Calculated properties

With DFT (r2SCAN), we obtain for monoclinic SrAg5Bi3 (space group No. 11) an average volume per atom of 25 Å^3/atom.